| Formula | Symmetry | Case | Method | Remark | Result |
|---|---|---|---|---|---|
| gaseous NbF2 | - | name: niobium difluoride | binary-encounter-Bethe (BEB) theory on G0W0 levels//ωB97X-D3(BJ) | not checked against measurements | Maxwell-averaged electron ionisation rate coefficient ⟨σv⟩ at Te = 2 eV 4.1e-16 m³/s; Maxwell-averaged electron ionisation rate coefficient ⟨σv⟩ at Te = 3 eV 2.4e-15 m³/s; Maxwell-averaged electron ionisation rate coefficient ⟨σv⟩ at Te = 5 eV 1.2e-14 m³/s; Maxwell-averaged electron ionisation rate coefficient ⟨σv⟩ at Te = 10 eV 5.5e-14 m³/s |
| molybdenum (Mo) | Im-3m, #229 | argon atoms randomly occupying molybdenum lattice sites, 6.0 per 100 lattice sites, atoms at rest, averaged over directions | LDA + Kubo-Greenwood on PBEsol geometries | - | residual resistivity ρ0 47.6 μΩ·cm; ρ_res/c (c = defect concentration) 7.9 μΩ cm per % of sites |
| amorphous-phase Nb2O5 | - | reaction Nb-O + H2 → Nb-H + H-O of one molecule with one Nb-O bond, at one 1.89 Å bond picked as typical, with the attacked Nb bonded to 7 O, and the leaving O to 2 Nb at an angle of 139° to the bond | rev-vdW-DF2 on r2SCAN+rVV10 geometries | barely checked against measurements; a learned potential made the glass; other bonds change too; probably about 0.2 eV too low, to judge by coupled cluster on molecules; the search is unsure in glasses with a metal; reducing the cations instead may be far more favourable; the attacked bond doesn't fully break | energy of the transition state with respect to the separated reactants (free molecule and glass) 2.00 eV; activation energy relative to the molecule's lowest-energy state next to the bond 1.92 eV |
| gas-phase dissociative ionization e⁻ + Cu(acac)(PMe3) → Cu(PMe3) + acac⁺ (rearranged) + 2 e⁻ | - | acac: acetylacetonato | B2GP-PLYP-D3(BJ)//ωB97X-D3(BJ) | not checked against measurements | thermochemical onset at 0 K 12.89 eV |
| the reaction Al(Me-amd)Cl* → Al(Me-amd)* + Cl* on Al/Cu-terminated η2-CuAl(001) (axes b < c < a) | - | Me-amd: N,N'-dimethylacetamidinate | optB88-vdW//rev-vdW-DF2 | this method puts whole depositions too far uphill | ΔE_rxn (species adsorbed separately) 0.73 eV |
| additional niobium atom in the amorphous MoN matrix | - | relaxed from the largest voids, mean over sites | r2SCAN meta-GGA | a learned potential made the glass | Bader charge of Nb at its equilibrium site 1.81 e; volume enclosed by the zero-flux surfaces around Nb at its equilibrium site 11.3 Å3; m_Nb at the local minimum 0 Bohr magnetons; separation of the niobium atom from its closest neighbor in the relaxed state 2.07 Å |
| Ru(0001), with a quarter layer of O in hcp hollows (2×2) | - | surface Ru atom (bonded to O and 9 Ru, and to C of the adsorbate; 1.1 Å below the adsorbate-free surface's top heavy atom; one of 2 alike) beside intact adsorbed C2H2, coverage 0.99 per nm² | r2SCAN+rVV10 | - | internuclear distance of the ruthenium-oxygen bond 2.04 Å; smallest bonded Ru–Ru distance 2.61 Å; longest Ru–Ru bond length 2.82 Å; ruthenium–carbon bond distance to the adsorbate 2.04 Å |
| clean Cu(111) surface after addition of 9.1 O/nm² | - | recoil ejection of Cu from the surface, kick along the outward normal to the Cu atom, which has 6 Cu-Cu and 2 Cu-O bonds to the surface and lies 0.75 Å below the highest atom, 0.66 nm² cell at 0 K | r2SCAN+rVV10 on r2SCAN geometries | the same calculation in r2SCAN missed its lab check on differences between elements' cohesive energies | unrelaxed removal energy of neutral Cu (all atoms fixed) 5.83 eV |
| one H2 molecule on free-standing monolayer 1H-MoSe2 with a vacancy of one Mo and three of its Se neighbours (cut from the upper face) | - | in its physisorption well on the upper side | r2SCAN+rVV10 | the defect has reconstructed, with an atom moved to another site; the molecule can also react with the sheet | H–H separation within the guest molecule 0.745 Å; displacement of the most displaced sheet atom 0.01 Å; magnetic moment from the integrated net spin density 0.00 Bohr magnetons |
| N on O's site near the interface of amorphous Al2O3 on amorphous InGa3Zn2O8 | - | 1.1 Å into the amorphous InGa3Zn2O8 from interface 1, at a site bonded to 2 Ga + 1 In, Fermi level at the VBM of amorphous InGa3Zn2O8, against N2 molecules and O2 molecules | HSE06 hybrid DFT | one site in one model; includes a wider rearrangement of the stack; not converged with the cell's size; an unsure charge correction; not checked against measurements | formation energy of the defect with charge q = +5 -5.54 eV |
| bare rutile SnO2(110) | - | ordered monolayer of the carboxylic acid C12H24O2 (R-COOH → RCOO* + H*, R = undecyl, H* on a surface anion), 3.11 molecules per nm², 2 per cell | rev-vdW-DF2 | this kind of calculation missed its lab check; sensitive to the slab's thickness; such changes were mostly too negative | ΔWF upon coating (vacuum-level offset, band bending not included) -1.74 eV |
| heavily germanium-doped BAs (F-43m, 1.1×10²¹ dopant atoms/cm³ on 3.12% of the arsenic sites) | - | periodic array of neutral dopants, at the undoped r2SCAN lattice | r2SCAN meta-GGA | the same calculation in HSE06 missed its lab check | spin-orbit correction to the optical mass of the rigid-band host at equal hole concentration 10 % |